## PdW2N3 in P-6m2
DFT (r2SCAN) results
density: 12.91 g/cm³
energy above competing phases: 68 meV/atom
cohesive energy: 6.13 eV/atom
states at Fermi level: 0.23 per eV per atom

## Sr₂Ag₃AsO₆ in No. 12
hybrid DFT (HSE06) results
volume: 16.1 Å³ per atom

## ordered AlAs₀.₂P₀.₈(510) in No. 36
DFT (r2SCAN) results
ionization potential: 5.83 eV

## W2MoN3 in P4/mmm, face: (0 0 1), rich: N
DFT (r2SCAN) results
surface energy of the lowest termination of (001) at the N-rich limit: 2.07 J/m²
work function of the lowest termination of (001) at the N-rich limit: 3.46 eV

## CuBSe2 in C222
r²SCAN+rVV10 results
energy of formation: -0.15 eV per atom

## CsZr₈W₄₄Bi₈ in No. 123
DFT-PBEsol results
density: 14.30 g/cm³
energy above competing phases: 76 meV/atom
states at Fermi level: 0.38 per eV per atom

## K2Na2Bi2Si2O7(CO3)2 in C2
r²SCAN+rVV10 results
remark: or more
hole mass in the heaviest direction: 50 mₑ

## MnVW4Se12 in Amm2, (100) surface
r²SCAN+rVV10 results
surface energy: 0.22 J/m²

## La₃ThN₄ in No. 221
DFT (r2SCAN) results
energy of formation: -1.59 eV per atom

## Ca₂YB₂N₄Cl in No. 164
DFT (r2SCAN) results
density: 2.91 g/cm³
energy above competing phases: 47 meV/atom
cohesive energy: 5.79 eV/atom

## ordered Li₂BaGe₀.₈Si₀.₂O₄ in No. 82
DFT (r2SCAN) results
volume: 12.9 Å³ per atom

## 4H-GaAs in P63mc
DFT (r2SCAN) results
shear modulus: 47 GPa
Young's modulus: 117 GPa
experimental value: GaAs (F-43m): Young's modulus 119 GPa (single crystal); GaAs (zincblende, F-43m): shear modulus 48.8 GPa (isotropic polycrystal average)